Simulation summary

ordered Hf0.5Zr0.5O2 [P21/c], shear strain of +2.25% between the [001] and [010] directions by LDA → directionally averaged hole effective mass (harmonic mean) 1.918 m_e, strain energy 3.577 meV per atom, shearing stress 4.131 GPa